Calculated properties

When dimethylbis(methylcyclopentadienyl)hafnium adsorbed on a full inhibitor layer of acetylacetone (enol) (bound by Hacac + OH* → C5H7O2* + H2O; 3.3 per nm²), less one molecule per cell, on a-HfO₂ with a surface OH coverage of 6.7 per nm² (in-plane cell area 1.19 nm², pressure of the gas 10 Pa) is calculated with transition-state theory on r2SCAN+rVV10 (remark: not checked against measurements; one patch of a glass that a learned potential made; with estimated vibrations), the base-10 logarithm of the equilibrium fractional coverage of the intact adsorbate at 250 °C, without reactions is -8.7.